[r2SCAN] SrBi2PuO8 in Cmmm, No. 65: states at Fermi level with spin-orbit coupling = 0.16 per eV per atom
[r2SCAN] C15 LaPt2 in Fd-3m: states at Fermi level with spin-orbit coupling = 0.34 per eV per atom, cohesive energy with spin-orbit coupling = 5.85 eV/atom
[r2SCAN+rVV10] BaAg6Bi2 in P4/mmm, No. 123: states at Fermi level with spin-orbit coupling = 0.29 per eV per atom
[r2SCAN] PaInPb2 in P4/mmm: states at Fermi level with spin-orbit coupling = 0.65 per eV per atom
[r2SCAN] TaWIr2 in Pmmm, No. 47: states at Fermi level with spin-orbit coupling = 0.62 per eV per atom, cohesive energy with spin-orbit coupling = 7.44 eV/atom
[r2SCAN] Ca2Pt5Au5 in Pmmm, No. 47: states at Fermi level with spin-orbit coupling = 0.42 per eV per atom
[r2SCAN] AgAuP4 in Cmmm, No. 65: states at Fermi level with spin-orbit coupling = 0.24 per eV per atom
[r2SCAN] HfNi15 in P4/mmm, No. 123: states at Fermi level with spin-orbit coupling = 1.13 per eV per atom, cohesive energy with spin-orbit coupling = 4.74 eV/atom